Computed values

With RPBE-D3//r2SCAN+rVV10, we obtain for atomic N adsorbed on chlorinated α-Al2O3(0001), with 5.1 terminal Cl and 5.1 bridging OH per nm² (coverage 0.73 per nm²) (remark: not checked against measurements; at best metastable, as a reacted form is lower in r2SCAN+rVV10) an energy of adsorption, negative when adsorption is favorable of -0.04 eV and an energy of adsorption from half an isolated N2 molecule of 5.02 eV.

With ωB97M-V/SMD//B3LYP-D4, we obtain for the aqueous cleavage of the Si-O bond of SiF3-OSn(OH)3 (a cluster model of a silicate of Sn) by F⁻ (3 further explicit waters, etchant at 1 mol/L, associative path) (remark: this method missed its lab check; includes the metal's uptake of water; the metal may hold too few waters; forms with a further bridge, which can be much lower, were left out) a relative Gibbs energy of intermediate 3 (adduct, 25 °C, separated reactants = 0) of -74.9 kJ/mol, a G(INT4, adduct) − G(separated reactants) at 25 °C of -73.0 kJ/mol, a Gibbs free energy at 25 °C of the fifth transition structure (breaking Si–O bond) referenced to the infinitely separated reactants of -44.5 kJ/mol and a Gibbs free energy of the product complex relative to the separated reactants at 25 °C of -56.3 kJ/mol.

With HSE06 + one-dimensional multiphonon theory, we obtain for a substitutional aluminum impurity at the titanium site in tetragonal strontium titanate (#140) (net spin 2 μB at charge +1 and 1 μB at charge 0) (remark: one charge is never the lowest (negative U); depends on the cell's size; may include a distortion of the host itself; from an extrapolated curve; other routes probably dominate; such values missed their lab check badly, and real capture can be far faster) a direct multiphonon electron capture cross-section at room temperature, charge state +1 of 1.2e-22 cm², a direct multiphonon electron capture cross-section at 150 K, charge state +1 of 1.4e-23 cm², a direct multiphonon electron capture cross-section at 450 K, charge state +1 of 1.1e-21 cm², a nonradiative electron capture coefficient at room temperature, direct multiphonon emission, for a center initially in charge state +1 of 1.4e-15 cm³/s and a local Arrhenius activation energy of the electron-capture cross-section σn at about 300 K, trap charge +1 before capture of 0.12 eV.

With HSE06 on r2SCAN geometries, we obtain for an O atom (bonded to 1 In, 2 Ga and 1 Zn; 3.12 Å from the defect) at interstitial H (charge -1; as H on metal; nearest metals In at 1.8 Å, Ga at 2.2 Å, Ga at 2.5 Å, Ga at 2.7 Å and In at 2.8 Å) in amorphous oxide with a metal composition of In:Ga:Zn = 1:4:1 (remark: such values missed their lab check; a learned potential made the glass; usually not the lowest form at this charge; includes a lasting rearrangement of the glass) an electric quadrupole coupling constant C_Q of the O-17 nucleus of 2.99 MHz.

Calculations on a titanium–nitrogen defect pair (Ti(Mg)–N(O)) in B1 magnesium oxide (charge +1, atom: N with 1 Ti at 1.82 Å and 5 Mg at 2.15 to 2.23 Å, part of the defect) with HSE06 ΔSCF on r2SCAN geometries (remark: such values missed their lab check) yield a ΔEB(N 1s) relative to N_O (q = -1) of 2.72 eV.

With r2SCAN+rVV10 on rescaled rev-vdW-DF2 geometries, we obtain for H in place of one Mo atom 3.0 Å below the Mo(100) surface (H sits at the side of the vacancy, whose formation is included) (remark: the same calculation in rev-vdW-DF2 missed its lab check on pure metals) a substitutional energy of H in place of Mo (H from ½ H2 gas, Mo to bulk Mo) of 2.44 eV and a ΔE_seg (this site minus the equivalent site at 4.6 Å depth) of -0.68 eV.

With r²SCAN, we obtain for the 13 non-hydroxyl O atoms (those within 4 Å of the defect) at interstitial H (charge -1; as a hydroxyl; nearest metals Ga at 2.4 Å, Ga at 2.7 Å, In at 2.7 Å, Ga at 2.8 Å and In at 3.2 Å) in a-In-Ga-O (cation ratio In:Ga = 1:5) (remark: not checked against measurements; a learned potential made the glass; it may ionize in a larger cell; metals trap two of the electrons, and in HSE06 such forms are almost never as stable as charge +1; without the cell's charged background, about 0.2 eV higher per unit of positive charge) an initial-state ⟨EB(defect) − EB(no defect)⟩ for the O 1s level of the same atoms of -0.18 eV.

With RPBE//rev-vdW-DF2, we obtain for decomposition of adsorbed CHC to adsorbed CH and adsorbed atomic carbon on Si/Ti-terminated Ti5Si3(0001) (remark: not checked against measurements; the program warned about an electronic state; an adsorbed atom has sunk below the surface) a reaction energy for separately adsorbed reactants and products of -1.68 eV.

With optB88-vdW//rev-vdW-DF2, we obtain for CH2CNH* → CH2CN* + H* on Hf/N-terminated HfN(100) (remark: the same calculation in rev-vdW-DF2 missed its lab check) a forward activation barrier from the adsorbed reactant of 1.14 eV and an Ea,app (from the gas-phase reactant) of -1.57 eV.

With LC-ωPBE-D3(BJ)/SMD//B3LYP-D4, we obtain for the aqueous cleavage of the Si-Si bond of SiF3-SiH2CH3 (a cluster model of carbon-doped silicon) by water (3 further explicit waters, in pure water, associative path) (remark: this method missed its lab check; a lower path may exist) a Gibbs free energy barrier at 25 °C (largest rise from the reactants or any preceding minimum) of 132.6 kJ/mol and a log₁₀(k_TST/s⁻¹) per bond (pure H₂O, 25 °C) of -10.4.

Calculations on the gas-phase proton-transfer reaction MoO2(NH2)Br + NH3 → MoO2(NH2)2 + HBr with transition-state theory with Eckart tunneling on r2SCAN-D4//ωB97X-D3(BJ) (remark: the same calculation in ωB97M-V missed its lab check on rates) yield a log10 k_HPL at 100 °C (k in cm³/molecule/s) of -20.1, a log10 k_HPL at 200 °C (k in cm³/molecule/s) of -18.7, a log10 k_HPL at 300 °C (k in cm³/molecule/s) of -17.7 and a log10 k_HPL at 400 °C (k in cm³/molecule/s) of -17.0.

Calculations on RhCl(CO)2 adsorbed on Rh(211) already carrying 5.6 Cl adatoms per square nanometre (1.07 nm² cell) with rev-vdW-DF2 (remark: this method missed its lab check on clean surfaces; the layer rearranges into a higher form than its reference, and a lower one may exist; an adsorbed state may be short-lived; it may split as it lands) yield an adsorption energy penalty vs. the clean surface (positive = weaker binding) of 1.23 eV.